Calculated properties

1. TiO2 in the rutile structure with Al on 2 of the Ti sites and 1 O site left vacant in 8 formula units, lowest arrangement found, (101) film strained 50% of the way to the lattice of MoO2, space group P1: HSE06 on r2SCAN+rVV10 geometries (remark: not checked against measurements) computed energy band gap 3.78 eV
2. antipolar orthorhombic (Pbca) ZrO2, clamped to the polar phase's (001) plane at -3% biaxial strain, in its own lowest orientation: HSE06 on r2SCAN+rVV10 geometries (remark: not checked against measurements) computed energy band gap 5.44 eV
3. polar Pca2₁ Hf0.5Zr0.5O2 containing Ca on 3.12% of cation sites together with compensating O-site vacancies on 1.56% of O sites, (001) layer under equibiaxial strain of +1%, one Zr16Hf15CaO63 special quasi-random cell, domain-wall-free polarization reversal through the tetragonal phase: HSE06 on r2SCAN+rVV10 geometries (remark: the tetragonal structure is no minimum here, so the path may pass by others) computed energy band gap (at the transition state) 5.44 eV
4. 180° DW on (100) in tetragonal BaTiO3, at -1.5% biaxial strain perpendicular to the polar axis: r2SCAN+rVV10 (remark: not checked against measurements) computed energy band gap (of a single domain, on the supercell's k-mesh) 2.31 eV, computed energy band gap (with the walls, on the supercell's k-mesh) 2.30 eV, valence band maximum relative to that of a single domain 0.00 eV, conduction band edge relative to a single domain's -0.01 eV
5. t-phase (P42/nmc) ZrO2 with Si dopants on 12.5% of cation sites filling adjacent cation planes in turn, planes normal to c in the polar phase, no external stress, supercell composition Zr28Si4O64: HSE06 on r2SCAN+rVV10 geometries (remark: not checked against measurements) computed energy band gap (counting any defect levels) 5.66 eV
6. rock-salt AlN co-doped with 16.7 at.% Zn and 16.7 at.% Zr (cation basis), fully relaxed Al32Zn8Zr8N48 supercell, one special quasi-random structure: HSE06 on r2SCAN+rVV10 geometries (remark: this method missed its lab check) computed energy band gap (counting any defect levels) 2.46 eV
7. polar orthorhombic (Pca21) ZrO2 with Ge on 6.25% of the cation sites, with the dopants filling adjacent cation planes in turn, normal to the polar phase's b axis, stress-free, Zr30Ge2O64 cell: HSE06 on r2SCAN+rVV10 geometries (remark: not checked against measurements) computed energy band gap (counting any defect levels) 5.55 eV
8. cubic zinc-blende Al0.75Sc0.25N with 2.08% of the cations substituted by Y, fully relaxed Al35Sc12YN48 supercell, one special quasi-random structure: HSE06 on r2SCAN+rVV10 geometries (remark: this method missed its lab check) computed energy band gap (counting any defect levels) 4.00 eV
9. layered hexagonal (held flat) Ga0.75Sc0.25N with O on 6.25% of the anion sites and compensating vacancies on 2.08% of the cation sites, stress-free, one quasi-random Ga35Sc12N45O3 cell: r2SCAN+rVV10 (remark: the same calculation in HSE06 missed its lab check) computed energy band gap (counting any defect levels) 2.09 eV
10. B-doped wurtzite GaN with B on 20.8% of cation sites, zero pressure, single Ga38B10N48 SQS realization, lowest switching path found with all atoms free to move independently, 48 f.u.: HSE06 on r2SCAN+rVV10 geometries computed energy band gap (at the transition state) 3.63 eV
11. Gd-substituted Al0.67Sc0.33N in the rocksalt structure (Gd cation-site fraction 16.7%), fully relaxed Al24Sc16Gd8N48 supercell, one special quasi-random structure: HSE06 on r2SCAN+rVV10 geometries (remark: this method missed its lab check; 4f levels left out) computed energy band gap (counting any defect levels) 1.75 eV
12. cubic zinc-blende Ga0.75Sc0.25N with 4.17% of the cations substituted by In, fully relaxed Ga34Sc12In2N48 supercell, one special quasi-random structure: r2SCAN+rVV10 (remark: the same calculation in HSE06 missed its lab check) computed energy band gap (counting any defect levels) 2.64 eV
13. polar orthorhombic (Pca21) HfO2 with Ce on 6.25% of the cation sites, (001) film at +2% biaxial strain, one quasi-random Hf30Ce2O64 cell: r2SCAN meta-GGA (remark: not checked against measurements) computed energy band gap (counting any defect levels) 2.24 eV
14. TiO2 in its rutile form, biaxially strained (111) film, ε = -2%, space group C2/m: HSE06 on r2SCAN+rVV10 geometries (remark: not checked against measurements) computed energy band gap 3.43 eV
15. Lu-doped wurtzite AlN with Lu on 8.33% of cation sites, cell relaxed to zero stress, single Al44Lu4N48 SQS, all units switched together via the layered hexagonal phase: HSE06 on r2SCAN+rVV10 geometries computed energy band gap (at the transition state) 4.18 eV
16. perovskite SrTiO3:Al,F (1 Al_Ti + 1 F_O per 8 f.u.), energetically preferred among sampled configurations, mechanically free, P1 structure: DD-PBE0 on r2SCAN+rVV10 geometries (remark: not checked against measurements; its symmetry isn't settled) computed energy band gap 3.37 eV